First-principles data

## diamond (carbon), substitutional Cd atom, +1 charge state with 3 unpaired e⁻
r2SCAN results
Cd–C interatomic distance (4 closest C neighbours): 1.93 Å
radial force constant k_r between Cd and each of its 4 nearest C neighbours: 23.4 eV/Å²